Simulation summary

crystal; space group; case; theory; result
CoPdNi3; Imm2, #44; -; PBEsol+DMFT; "max. long-lived d moment (PM state) 1.531 μ_B; largest instantaneous d-shell magnetic moment 1.851 μ_B; mass enhancement m*/m 3.213"
Ti8Pb; I4/mmm; -; PBEsol+DMFT; "max. long-lived d moment (PM state) 0.197 μ_B; largest instantaneous d-shell magnetic moment 1.690 μ_B; mass enhancement m*/m 1.221"
CoPd5; P-6m2; -0.8% biaxial strain in the (0001) plane; PBEsol+DMFT; "max. long-lived d moment (PM state) 1.833 μ_B; largest instantaneous d-shell magnetic moment 2.027 μ_B"
Mo2Au; I4/mmm, #139; under an applied pressure of 20 GPa; PBEsol+DMFT; "max. long-lived d moment (PM state) 0.105 μ_B; largest instantaneous d-shell magnetic moment 1.756 μ_B; mass enhancement m*/m 1.111"